Simulation summary

Crystal	Space group	System	Method	Remark	Result	measured
NbRuCoAl	P4mm	uniaxially strained by +2% along [001]	SevenNet-0 (machine-learned potential)	doubtful: it relaxed to a cell whose proportions differ from the given one's by over 8%	strain energy per atom 1.237 meV/atom; σ_uniaxial (tensile > 0) 1.461 GPa	-
SnZn₂O₃	P3m1	-	PBEsol	-	cell volume per atom 13.7 Å^3/atom	-
cubic PbTiO₃	-	relaxed from Pm-3m	PBE	-	ΔE_f -2.29 eV/atom	PbTiO3 (distorted CaTiO3 type, P4mm): formation enthalpy -286.5 kcal/mol (298 K)
Ta₅Al₂C₃	R3̄m	at 16 GPa	AM05	-	near-Fermi-level density of states (DOS, window half-width ≈ 0.2 eV) 0.166 states/eV per atom	-
Ba₄PbSn₅O₁₅	P4/mmm	-	PBE	doubtful	harmonic average of the effective mass of holes over crystal directions 1.721 m_0	-
cubic CsSnBr3	Pm-3m	-	PBEsol	-	bulk modulus 22 GPa	-
In2GaSb2P	Cm	-	revPBE+D3(BJ)	-	ΔE_f -0.08 eV/atom	-
ordered ZnZr₀.₅Ti₀.₅O₃	R3̄	R3̄ configuration, 100% heteroatomic pairs	PBE	-	calculated density 5.345 g/cm3; mean NN distance 1.986 Å; a-axis lattice constant 5.273 Å; unit-cell edge length c 28.32 Å	-
cubic RbCdF3	Pm-3m	+0.75% shear strain between [001] and [110]	PBE	doubtful	harmonic average of the effective mass of holes over crystal directions 1.006 m_0	-
trigonal Mg₃As₂	-	-	BLYP+D3(BJ)	-	bulk modulus 64 GPa	-
Al2TeSe	R3m	-	PBE+D3(BJ)	-	cell volume per atom 27.4 Å^3/atom	-
monoclinic Ga₂S₃	-	-	r2SCAN	-	CBM effective mass 0.28 m_0	-
TiVGe₂	Pmmm	at 1.5 GPa	PBE	-	near-Fermi-level density of states (DOS, window half-width ≈ 0.2 eV) 0.740 states/eV per atom	-
Mn₂Se₃	R3̄	-	PET-OMat-S (machine-learned potential)	-	Voigt–Reuss–Hill shear modulus 18.47 GPa; Young's modulus (Voigt–Reuss–Hill average) 50.43 GPa; ν_VRH 0.365; polycrystalline longitudinal elastic wave velocity v_l 3.967 km s⁻¹; transverse sound velocity v_t of the polycrystalline aggregate 1.827 km s⁻¹; elastic Debye temperature θ_D 222.8 K	-
Sr₂PbRuO₆	P4/mmm	-	HSE06	-	largest atomic spin magnetic moment 1.455 μ_B	-
ordered Sc₀.₇₅In₀.₂₅N	C2/m	-	PBEsol	-	cell volume per atom 11.5 Å^3/atom	-
Fe₂SbCl	-	nanosheet, fixed Fe₂AsCl cell	vdW-DF-cx	-	net magnetic moment μ 1.23 μB/atom	-
EuCu12Zn	Fm-3c	-	PBE+U	-	cell volume per atom 14.3 Å^3/atom	-
Hg2ZnTe3	Imm2	+1.5% biaxial strain in the (010) plane, other dimensions held	Stillinger-Weber (force field)	-	lowest Γ-point phonon frequency excluding acoustic modes (imaginary reported as negative) 47.74 cm^-1	-
Ga₂AlP₃	P3m1	(0001)-plane biaxial strain: +2.4%	PBEsol	-	lowest Γ-point phonon frequency excluding acoustic modes (imaginary reported as negative) 51.50 cm^-1	-
Fe₂Mn	I4/mmm	uniaxially strained by -3% along [110]	PBEsol	doubtful	net magnetic moment μ 0.71 μB/atom	-
LiBiO₃	P2₁/c	-	LDA	-	theoretical minimum direct band gap 0.575 eV	LiBiO3 (Pccn): optical gap 1.8 eV (diffuse reflectance)
NbCr₂RuCN	Pm	-	PBEsol	-	near-Fermi-level density of states (DOS, window half-width ≈ 0.4 eV) 0.697 states/eV per atom	-
AlB2-type HfB₂	P6/mmm	uniaxially strained by -1.6% along [0001]	optB88-vdW	-	theoretical bandgap 0.00 eV	unstrained HfB2 (P6/mmm): band gap 0 eV (a metal, no gap)